Computed values

At the r2SCAN+rVV10 level, Sr5Bi3N in I4/mcm shows a heat of formation of -1.04 eV per atom.
At the r2SCAN level, triclinic calcium iron nitride (Ca3Fe3N5) in P1, #1 shows a heat of formation of -0.66 eV per atom.